Task: estimate the transition-state theory on rev-vdW-DF2//r2SCAN+rVV10 result for the reaction O-H* + Hf(NMe2)4 → O-Hf(NMe2)3* + HNMe2 (Hf(NMe2)4 = tetrakis(dimethylamido)hafnium) on aminated (001) surface of monoclinic HfO2 with bridging NH2 and OH densities of 3.8 and 3.8 nm⁻², respectively (1.06 nm² supercell, gas pressure 10 Pa) (remark: this method missed its lab check on sticking probabilities; a lower path may exist; crowded by its periodic images; the slab has a lower form).
Answer: log10 of the site-normalized net reaction rate in s⁻¹ at 150 °C, with competing channels neglected 2.6, log10 of the site-normalized net reaction rate in s⁻¹ at 250 °C, with competing channels neglected 1.0, log10 of the site-normalized net reaction rate in s⁻¹ at 350 °C, with competing channels neglected -0.1 and log10 of the site-normalized net reaction rate in s⁻¹ at 450 °C, with competing channels neglected -0.9

Q: What does transition-state theory on rev-vdW-DF2//r2SCAN+rVV10 give for the reaction Hf(NMe2)4 → Hf(NMe2)3* + NMe2* (Hf(NMe2)4 = tetrakis(dimethylamido)hafnium) at a full inhibitor layer of butanal (bound by butanal → C4H7O* + ½ H2; 5.4 per nm²), less one molecule per cell, on bare platinum(111) (1.67 nm² supercell, gas pressure 10 Pa) (remark: not checked against measurements; from a constrained structure, not a true saddle; the final products' energy is unknown; the reference layer relaxed to a lower form; with estimated vibrations)?
A: The log10 of the site-normalized net reaction rate in s⁻¹ at 150 °C, with competing channels neglected is -33.8, the log10 of the site-normalized net reaction rate in s⁻¹ at 250 °C, with competing channels neglected is -28.7 and the log10 of the site-normalized net reaction rate in s⁻¹ at 350 °C, with competing channels neglected is -25.3.

Q: What does transition-state theory on r2SCAN+rVV10 give for the reaction O-[C3H9Si]* + AlMe2(OiPr) → O-AlMe(OiPr)* + [C3H9Si]Me (AlMe2(OiPr) = isopropoxodimethylaluminium) at a full inhibitor layer of (dimethylamino)trimethylsilane (bound by SiMe3(NMe2) + H* → SiC3H9* + C2H7N; 2.7 per nm²) on amorphous Al2O3 surface with an OH density of 7.2 nm⁻² (1.11 nm² supercell, gas pressure 10 Pa) (remark: not checked against measurements; one patch of a glass that a learned potential made; the slab has a lower form; with estimated vibrations)?
A: The log10 of the site-normalized net reaction rate in s⁻¹ at 150 °C, with competing channels neglected is -6.9, the log10 of the site-normalized net reaction rate in s⁻¹ at 250 °C, with competing channels neglected is -6.5 and the log10 of the site-normalized net reaction rate in s⁻¹ at 350 °C, with competing channels neglected is -6.2.

Q: What does transition-state theory on r2SCAN+rVV10 give for the reaction Ru(tmm)(CO)3 → Ru(tmm)(CO)2* + CO (Ru(tmm)(CO)3 = tricarbonyl(trimethylenemethane)ruthenium) at a full inhibitor layer of 1,3-diisopropylimidazol-2-ylidene (bound by IiPr + H* → C9H17N2*; 0.7 per nm²) on methylated amorphous SiO2 (a model of SiOCH), with 2.8 Si-CH3 and 1.4 OH per nm² (1.45 nm² cell, gas at 10 Pa) (remark: not checked against measurements; from a constrained structure, not a true saddle; one patch of a glass that a learned potential made; the slab may have a lower form; with estimated vibrations)?
A: The log10 of the site-normalized net reaction rate in s⁻¹ at 150 °C, with competing channels neglected is -25.1, the log10 of the site-normalized net reaction rate in s⁻¹ at 250 °C, with competing channels neglected is -20.4 and the log10 of the site-normalized net reaction rate in s⁻¹ at 350 °C, with competing channels neglected is -17.2.

Q: What does transition-state theory on optB88-vdW//r2SCAN+rVV10 give for the reaction Ru(tmm)(CO)3 → Ru(tmm)(CO)2* + CO* (Ru(tmm)(CO)3 = tricarbonyl(trimethylenemethane)ruthenium) at a full inhibitor layer of octylphosphonic acid (bound by OctPO3H2 → PC8H18O3* + ½ H2; 5.7 per nm²) on bare ruthenium(0001) (1.57 nm² supercell, gas pressure 10 Pa) (remark: not checked against measurements; a surface atom is drawn up, over an unknown barrier; an inhibitor lifts off the surface, over an unknown barrier; from a constrained structure, not a true saddle; includes a rearrangement of the surface; other bonds change too; the final products' energy is unknown; the top may be a constrained point on the way into the layer; with estimated vibrations)?
A: The log10 of the site-normalized net reaction rate in s⁻¹ at 150 °C, with competing channels neglected is -83.6, the log10 of the site-normalized net reaction rate in s⁻¹ at 250 °C, with competing channels neglected is -67.9 and the log10 of the site-normalized net reaction rate in s⁻¹ at 350 °C, with competing channels neglected is -57.2.

Task: estimate the transition-state theory on r2SCAN+rVV10 result for the reaction [C4H9S]* + Hf(NMe2)4 → NMe2* + [C4H9S]Hf(NMe2)3 (Hf(NMe2)4 = tetrakis(dimethylamido)hafnium) at a full inhibitor layer of butanethiol (bound by BuSH → C4H9S* + H*; 4.4 per nm²), less one molecule per cell, on bare Pnma-NiSi(010) (b < a, c) (1.13 nm² supercell, gas pressure 10 Pa) (remark: not checked against measurements; crowded by its periodic images; from a constrained structure, not a true saddle; other bonds change too; the reference layer relaxed to a lower form; the slab has a lower form; with estimated vibrations).
Answer: log10 of the site-normalized net reaction rate in s⁻¹ at 150 °C, with competing channels neglected -22.1, log10 of the site-normalized net reaction rate in s⁻¹ at 250 °C, with competing channels neglected -19.2 and log10 of the site-normalized net reaction rate in s⁻¹ at 350 °C, with competing channels neglected -17.3

Q: What does transition-state theory on optB88-vdW//r2SCAN+rVV10 give for the reaction MoO2Cl2 → MoOCl2* + O* at a full inhibitor layer of (dimethylamino)dimethyl(octyl)silane (bound by SiMe2(nOct)(NMe2) → SiC12H28N* + ½ H2; 2.6 per nm²) on bare molybdenum(110) (1.54 nm² supercell, gas pressure 10 Pa) (remark: not checked against measurements; from a constrained structure, not a true saddle; other bonds change too; the adsorbed precursor is ionized, so this holds only at about one per cell; the top may be a constrained point on the way into the layer; with estimated vibrations)?
A: The log10 of the site-normalized net reaction rate in s⁻¹ at 250 °C, with competing channels neglected is 3.3, the log10 of the site-normalized net reaction rate in s⁻¹ at 400 °C, with competing channels neglected is 2.8 and the log10 of the site-normalized net reaction rate in s⁻¹ at 550 °C, with competing channels neglected is 2.2.

Task: estimate the transition-state theory on rev-vdW-DF2//r2SCAN+rVV10 result for the reaction Hf(MeCp)2Me2 → C14H19Hf* + H* (by C-H scission, with the H going to the surface's N; Hf(MeCp)2Me2 = dimethylbis(methylcyclopentadienyl)hafnium) on bare TiN(100) slab (1.78 nm² supercell, gas pressure 10 Pa) (remark: this method missed its lab check on sticking probabilities; the product can fall back, so it assumes a further step that takes 1 s; with estimated vibrations).
Answer: log10 of the site-normalized net reaction rate in s⁻¹ at 150 °C, with competing channels neglected -16.2, log10 of the site-normalized net reaction rate in s⁻¹ at 250 °C, with competing channels neglected -16.1, log10 of the site-normalized net reaction rate in s⁻¹ at 350 °C, with competing channels neglected -16.0 and log10 of the site-normalized net reaction rate in s⁻¹ at 450 °C, with competing channels neglected -15.9